Calculations on the reaction Cu(hfac)(cod)(g) + 2 Al(C2H5)3(g) → CuAl2(s) + cod(g) + 3/5 CHCCHCCF2(g) + 6 C2H4(g) + 2 CO(g) + 1/2 H2(g) + 24/5 HF(g) (cod: 1,5-cyclooctadiene, hfac: hexafluoroacetylacetonate) with rev-vdW-DF2 (remark: this method missed its lab check, putting depositions too far uphill) yield a ΔE_elec of reaction of 7.28 eV, a ΔG_rxn (200 °C, each gas at 1 bar) of -1.92 eV, a ΔG_rxn (300 °C, each gas at 1 bar) of -3.66 eV and a ΔG_rxn (400 °C, each gas at 1 bar) of -5.39 eV. Calculations on an N vacancy with added H near the interface of Al2O3 on GaN(0001) (4.1 Å into the GaN from interface 1, the Ga face, (0001), of GaN against Al2O3) with r2SCAN (remark: one site in one model; a metastable level in HSE06; the passivant doesn't stay bonded at the defect; the same calculation in HSE06 missed its lab check) yield a +2/+1 trap level above the GaN valence band edge of 1.75 eV. Calculations on a gain peak (mostly the O-H stretch of hydrogen-bonded OH bonded to two Hf; the lower in wavenumber of 2 such) in the infrared difference spectrum (after less before, reacting groups only, field normal to the surface, 20 cm-1 line width) of the step O-H* + MoOCl4 → O-MoOCl3* + HCl on hydroxylated monoclinic HfO2(-111), with 2.3 terminal OH and 2.3 bridging OH per nm² (1.3 nm² cell) with r2SCAN+rVV10 (remark: not checked against measurements; other bonds also changed, which the equation doesn't show; the product may have lower forms) yield an IR intensity increase ΔI per cell, as one line of the same peak height of 120 km/mol. Calculations on substitutional Hg on the Ga site (HgGa) in wurtzite gallium mononitride (charge +1, spin 1, about Cs symmetry, nucleus: Ga with 4 N at 1.93 to 1.94 Å, 1.94 Å from the atom with the most spin, mean of 2 alike) with r2SCAN on HSE06 geometries yield a ⁶⁹Ga quadrupole coupling constant of 9.07 MHz and a Voronoi spin population of the atom of -0.004 electrons. Calculations on the band of the rock of CH3 bonded to C (mixed with the skeletal bend at O bonded to two Al and C; skeletal bend at Al bonded to C and three O; the 5th highest in wavenumber of 5 such; 3 modes per cell) at the reacting site after the step O-SiMe3* + [AlMe2(OiPr)]2 → O-Al2Me3(OiPr)2* + SiMe4 (earlier: SiMe3(NMe2) binds at O-H and loses NMe2 as HNMe2) on α-cristobalite SiO2(101) surface with 4.9 single silanol groups per nm² (lateral cell size 1.6 nm²) with r2SCAN+rVV10 (remark: the product may have lower forms; less sure, as it couples to atoms that were held) yield a contribution of the assigned motion to the band of 24 %. With ωB97M-V/C-PCM//B3LYP-D4, we obtain for the aqueous cleavage of the Hf-O bond of Hf(OSiH3)2(OH)-OSiH3 (a cluster model of a silicate of Hf) by water (hydrolysis in pure H₂O, 3 explicit waters in addition to the reactants) (remark: this method missed its lab check; the change with temperature is unreliable; the metal has fewer neighbors than in many solids, so may react far more easily than its film; the metal may hold too few waters; ωB97M-V's barriers on metals are below measured ones; forms with a further bridge, which can be much lower, were left out) a decadic logarithm of the Eyring–Polanyi rate per bond in s⁻¹ at 80 °C in neat water of 1.5 and a decadic logarithm of the Eyring–Polanyi rate per bond in s⁻¹ at 160 °C in neat water of 3.5. Calculations on O_1 on Ru(10-10) with transition-state theory on r2SCAN+rVV10 with PBEsol's prefactor (remark: this method missed its lab check on barriers; the slab's magnetism may be an artefact) yield a hopping rate per path in the easiest direction at 25 °C of 40000 s⁻¹, a hopping rate per path in the easiest direction at 100 °C of 1.9e+06 s⁻¹, a hopping rate per path in the easiest direction at 250 °C of 1.5e+08 s⁻¹ and a hopping rate per path in the easiest direction at 400 °C of 1.7e+09 s⁻¹. Calculations on N on Se's site in 2H-WSe2 (P63/mmc) (net spin 1 μB at charge 0 and 0 μB at charge -1) with HSE06 (remark: from an extrapolated curve; such barriers missed their lab check, and real ones can be far lower) yield a hole capture barrier E_b (classical, CCD, initial charge state q = -1) of 1.18 eV.